Crystal & Symmetry & System & Functional & Energy per atom referenced to the Cm-ordered phase with 35% unlike pairs [meV/atom] \\
\hline
W4S5Se3 & Cm & Cm order with 40% unlike pairs & PBE+D3(BJ) & -3.331 \\